Computed values

formula & space group & system & method & result \\
\hline
In6Al6SbAs11 & P2221, #17 & - & hybrid DFT (HSE06) & theoretical band gap 1.08 eV \\
Pd2Cu8AgAu13 & P4mm & (001) surface, slab: large & RPBE & RPBE adsorption energy of O 2.66 eV; energy of adsorption of OOH (GGA-RPBE) 4.30 eV; ΔE_O* − ΔE_OOH* from RPBE -1.64 eV \\